Computed values

formula & symmetry & case & functional & nuclear quadrupole coupling constant C$_{Q}$ of ⁷³Ge [MHz] & net unpaired spin inside the atomic Voronoi polyhedron [electrons] \\
\hline
rutile GeO2 & P42/mnm & W on Ge's site, charge +1, spin 1/2, about D2h symmetry, nucleus: Ge with 6 O at 1.87 to 1.94 Å, 3.47 Å from the atom with the most spin, mean of 4 alike & PBEsol on HSE06 geometries & 16.9 & 0.006 \\